DFT results

Al substituting for Sn (site 2 of 3) in La2PdCu3Sn4 [C222] (1 in 12) was studied in SevenNet-0 (machine-learned potential), where its ΔE_sub equals -0.01 eV.